Computed values

formula; space group; case; theory; remark; result
intermetallic ZrRhAg₂; I4/mmm, no. 139; -; DFT-r2SCAN; -; "DOS within ~0.2 eV of E_F 0.264 states/eV per atom; average v_F 6.241 10⁵ m/s"
intermetallic MnCu₃In₄; I4/mmm, no. 139; -; BEEF-vdW; doubtful: the cell and its end members may not have kept one structure; MnIn–CuIn mixing energy (P4/mmm endmembers as reference) -23.29 meV atom⁻¹
TiVO4; I41md; -; r2SCAN+D3(BJ); -; calculated bandgap 0.00 eV
beta-UCdO₄; -; (010) face, 14.1 Å slab; SOGGA; -; EA 4.60 eV
Mo2ReSnS8; Cm; Sb substituting for Mo, 1 in 4; rVV10; doubtful: it relaxed to a cell whose proportions differ from the given one's by over 8%; DOS within ~0.4 eV of E_F 0.280 states/eV per atom
lanthanum titanium oxide La₂Ti₂O₇; C2/m, no. 12; -; HISS; -; electron effective mass 1.93 mₑ
intermetallic YNiAu; P2₁/c, no. 14; (001) face, 3.4 Å slab; DFT-HSE06; -; WF 3.48 eV
skutterudite CeFe₄As₁₂; -; neutral nitrogen in an interstitial position (Nᵢ), 34-atom supercell, elemental reference states; DFT-r2SCAN; -; defect formation energy 2.34 eV